Computed values

1. YMgAg2 (Fm-3m), spin-restricted: r²SCAN crystallographic density D_x 6.47 g/cm³, cohesive energy of the solid 3.19 eV atom⁻¹, Fermi-level density of states 0.654 per eV per atom
2. Ti2MnGa (P4/mmm): r²SCAN net spin moment 0.00 μB/atom
3. TiBrCl (C2/m): r²SCAN E_f -1.58 eV atom⁻¹
4. Rb2CuRhCl6 (P-3m1): HSEsol volume 24.9 Å³ per atom